[PBEsol] La8P4S3 (C2/m, no. 12), V_S^{×} defect (site 1 of 2), 30-atom simulation cell, with respect to the elemental phases: energy of formation = 4.91 eV
[TM] CaY3Ag4 (P4/mmm, no. 123), Ag_Y^{×} defect (site 2 of 3), 32-atom simulation cell, with respect to the elemental phases (remark: doubtful: it includes the strain energy of another functional's geometry): energy of formation = 1.07 eV
[SevenNet-0 (machine-learned potential)] KNaHg2Br6 (R-3, no. 148), V_Na^{×} defect, 40-atom simulation cell, with respect to the elemental phases: energy of formation = 3.28 eV
[AM05] Pb3CdSn2S6 (P-1, no. 2), Cd_Sn^{×} defect, 36-atom simulation cell, with respect to the elemental phases (remark: doubtful: it includes the strain energy of another functional's geometry): energy of formation = -0.12 eV
[HSE06] V8Co (I4/mmm), neutral V vacancy (next to 1 Co and 13 V), 27-atom cell, Co-rich (remark: doubtful: it includes the strain energy of another functional's geometry): energy of formation = 2.77 eV
[rev-vdW-DF2] Hg2Zn2SeTe3 (P3m1, no. 156), V_Hg^{×} defect (next to 1 Se and 3 Te), 32-atom simulation cell, with respect to the elemental phases (remark: doubtful: it includes the strain energy of another functional's geometry): energy of formation = 0.50 eV
[PBEsol] CaMg8Rh4 (C2/m, no. 12), V_Mg^{×} defect (next to 1 Ca, 5 Mg and 4 Rh), 26-atom simulation cell, with respect to the elemental phases: energy of formation = 0.95 eV
[PBEsol] SrPtZn (P4/nmm, no. 129), V_Sr^{×} defect, 24-atom simulation cell, with respect to the elemental phases: energy of formation = 2.85 eV
[LAK] HfTeH2 (R3m), neutral H vacancy (site 1 of 2), 64-atom cell, from the pure elements (remark: doubtful: it includes the strain energy of another functional's geometry): energy of formation = 0.33 eV
[PBEsol] Y4Rh3Pt (P4/mmm, no. 123), V_Rh^{×} defect (site 1 of 3), 32-atom simulation cell, with respect to the elemental phases: energy of formation = 1.62 eV
[r2SCAN+D4] HgZn4S4Se (Cm), neutral Zn vacancy (site 4 of 4), 30-atom cell, from the pure elements: energy of formation = 4.37 eV
[r2SCAN+D3(BJ)] In6GaAs2Sb5 (Cm, no. 8), Sb_As^{×} defect (next to 1 Ga and 3 In), 42-atom simulation cell, with respect to the elemental phases: energy of formation = 0.27 eV
[r2SCAN] Sr3HfNb2O9 (P4/mmm, no. 123), V_Sr^{×} defect (site 2 of 2), 30-atom simulation cell, with respect to the elemental phases: energy of formation = 2.66 eV
[HSE06] NbTi5C6 (P-3m1, no. 164), V_C^{×} defect (site 2 of 3), 48-atom simulation cell, with respect to the elemental phases (remark: doubtful: it includes the strain energy of another functional's geometry): energy of formation = 1.09 eV
[SevenNet-0 (machine-learned potential)] Pb4SSe3 (Pmm2, no. 25), S_i^{×} defect, 32-atom simulation cell, with respect to the elemental phases (remark: doubtful: it includes the strain energy of another functional's geometry): energy of formation = 1.32 eV
[MACE-MPA-0 (machine-learned potential)] TiTa5Pt2 (P-4m2, no. 115), H_i^{×} defect, 32-atom simulation cell, with respect to the elemental phases: energy of formation = -0.05 eV
[MACE-MPA-0 (machine-learned potential)] TaNbMo2C3 (R3m, no. 160), V_Mo^{×} defect (3-fold site), 28-atom simulation cell, with respect to the elemental phases: energy of formation = 2.27 eV
[PET-OMAD-S (machine-learned potential)] Ba2SnBi2 (P4/mbm, no. 127), H_i^{×} defect, 30-atom simulation cell, with respect to the elemental phases: energy of formation = 0.24 eV
[PBEsol] Au2Zn2In (P4/mbm, no. 127), Au_In^{×} defect, 30-atom simulation cell, with respect to the elemental phases: energy of formation = -0.11 eV
[optB88-vdW] YAg2Si2 (I4/mmm, no. 139), N_i^{×} defect, 25-atom simulation cell, with respect to the elemental phases (remark: doubtful: it includes the strain energy of another functional's geometry): energy of formation = 0.35 eV
[LDA] Ti5Mo3 (Pmm2, no. 25), B_i^{×} defect, Mo-rich environment, 32 atoms per supercell (remark: doubtful: it includes the strain energy of another functional's geometry): energy of formation = -0.49 eV
[r2SCAN] Y3Pd12Ag (P4/mmm, no. 123), V_Y^{×} defect (site 2 of 2), 32-atom simulation cell, with respect to the elemental phases: energy of formation = 5.32 eV
[MACE-MPA-0 (machine-learned potential)] RbNaPtAs2 (C2/c, no. 15), As_i^{×} defect, 30-atom simulation cell, with respect to the elemental phases: energy of formation = 0.56 eV
[PBEsol] Co4NiCu3 (R-3m, no. 166), Cu_Co^{×} defect (next to 6 Co, 4 Cu and 2 Ni), 32-atom simulation cell, with respect to the elemental phases: energy of formation = 0.09 eV